Compound	System	Method	Remark	Mean Bader charge of H2O bound to no cations (at the face with the lower vacuum level) [e]	Average bond length of H₂O bonded to 1 cation on the surface with the lower vacuum level [Å]	Mean QTAIM charge of H₂O bonded to 1 cation at the surface with the lower vacuum energy level [e]
freestanding (100)-oriented tetragonal Hf₀.₅Zr₀.₅O₂ (P42/nmc) thin film with a thickness of 8 cation layers	indexed with a = 3.6 Å, b = 3.6 Å, c = 5.2 Å, alternating Hf/Zr layers, coverage of 5 H₂O per 37 Å² surface cell on each side	r²SCAN+rVV10	not checked against measurements; some molecules are loosely bound and turn easily; sensitive to the arrangement of H	0.00	2.28	0.01